First-principles data

* Mg2TiGeSe6 in R3: LDA mean density of states in a window of roughly ±0.2 eV centred on E_F 0.158 states/eV per atom